compound  symmetry  system  functional  remark  result  experiment
La$_{5}$PSe$_{4}$  I4/mmm  neutral vacancy on the La sublattice (V$_{\mathrm{La}}$) (next to 1 P and 5 Se), 30-atom cell  GGA-PBEsol  -  density of states within about 0.4 eV of the Fermi level 0.456 states/eV per atom  -
Pt$_{3}$Au  R$\bar{3}$m  neutral vacancy on the Au sublattice (V$_{\mathrm{Au}}$), 36-atom cell, Pt-rich  HSE  doubtful: it includes the strain energy of another functional's geometry  defect formation energy 0.73 eV  -
Ti4SiBi2  -  (101) film, about 9 Å thick (on the ordered crystal's own axes), with Sc for the outermost Ti  r²SCAN  -  calculated band gap 0.00 eV  -
Zr8NO2  P-3m1  (10-10) surface, 5.8 Å film  r2SCAN+D3(BJ)  -  density of states within about 0.2 eV of the Fermi level 0.992 states/eV per atom  -
YInV2O8  I-4m2  (100) surface, 10.5 Å film  HSE  -  electron affinity 4.19 eV  -
(110)-oriented Ir$_{4}$Rh$_{4}$Ni surface  I4/mmm  11.3 Å film  r2SCAN+rVV10  -  work function 5.34 eV  -
W$_{2}$SSe$_{3}$  P3m1  neutral vacancy on the W sublattice (V$_{\mathrm{W}}$) (site 1 of 4), 48-atom cell  r2SCAN+rVV10  doubtful: the moment doesn't fit the electron count, so bands are partly filled on this k-mesh  net spin moment of the cell 1.071 μB; largest spin moment on one atom 0.090 μB  -
TiRh$_{2}$Si  I4/mmm  -  r²SCAN  -  density of states within about 0.4 eV of the Fermi level 0.467 states/eV per atom  -
(11$\bar{2}$0)-oriented RbTlI$_{2}$ surface  R3m  14.7 Å film  HSE  -  ionization potential 5.65 eV  -
Ga$_{3}$AlP$_{3}$As  Pmm2  neutral vacancy on the Ga sublattice (V$_{\mathrm{Ga}}$) (site 3 of 3), 32-atom cell, from the pure elements  GGA-PBEsol  doubtful  defect formation energy 3.89 eV  -
BeCu$_{2}$SnTe$_{4}$  I$\bar{4}$  S replacing Te (S$_{\mathrm{Te}}$), 1 in 16  HSE12s  -  calculated widest gap near the Fermi level 1.021 eV; calculated gap between filled and empty levels 1.021 eV  -
half-Heusler MgPtSn  -  neutral vacancy on the Pt sublattice (V$_{\mathrm{Pt}}$), 24-atom cell  vdW-DF-C09  -  density of states within about 0.4 eV of the Fermi level 0.431 states/eV per atom  -
(001)-oriented Au$_{2}$Pd$_{3}$Sn$_{2}$ surface  C2/m  6.5 Å film  GGA-PBEsol  -  surface energy 1.05 J/m²  -
(110)-oriented AgCu$_{5}$ surface  P4/mmm  3.7 Å film  HISS  doubtful: it includes the strain energy of another functional's geometry  surface energy 1.27 J/m²  -
Sr$_{2}$Au$_{4}$AgSn$_{3}$  P$\bar{4}$m2  neutral vacancy on the Au sublattice (V$_{\mathrm{Au}}$) (site 1 of 3), 30-atom cell, from the pure elements  HSE  doubtful: it includes the strain energy of another functional's geometry  defect formation energy 0.86 eV  -
(10$\bar{1}$0)-oriented GaAl$_{2}$P$_{3}$ surface  P31m  17.3 Å film  PBEsol+D3  -  ionization potential 5.54 eV  -
Ti$_{2}$CuSn  P4/mmm  Pd replacing Cu (Pd$_{\mathrm{Cu}}$), 1 in 8  r²SCAN  -  lattice constant a 3.979 Å; lattice constant c 4.170 Å; mean distance from the doped site to its 12 nearest neighbours 2.877 Å; change in volume per atom 0.458 %  -
(110)-oriented Mn$_{2}$IrSi surface  F$\bar{4}$3m  8.1 Å film  GGA-PBEsol  doubtful  surface energy 2.47 J/m²  -
BaZn2Al  R3m  neutral Zn vacancy (site 1 of 2), 32-atom cell  GGA-PBEsol  -  density of states within about 0.4 eV of the Fermi level 0.658 states/eV per atom  -
zircon (ZrSiO$_{4}$)  -  -  PBE0  -  calculated widest gap near the Fermi level 7.216 eV; calculated gap between filled and empty levels 7.216 eV  band gap = 6.5 eV (body-centred tetragonal, approximate experimental value)
Mg6ZnAl  P3m1  -  GGA-PBEsol  -  density of states within about 0.4 eV of the Fermi level 0.398 states/eV per atom  -
(11$\bar{2}$0)-oriented In$_{3}$GaAs$_{4}$ surface  P3m1  8.4 Å film  r²SCAN  -  surface energy 0.48 J/m²  -
(110)-oriented PuIn surface  P4/mmm  6.6 Å film  GGA-PBEsol  -  density of states within about 0.2 eV of the Fermi level 3.703 states/eV per atom; spin polarisation near the Fermi level 87.81 %; largest spin moment on one atom 5.234 μB  -
CaZn2GaSi  I-4m2  Cd substituting for Ga, 1 in 5  GGA-PBEsol  -  density of states within about 0.4 eV of the Fermi level 0.266 states/eV per atom  -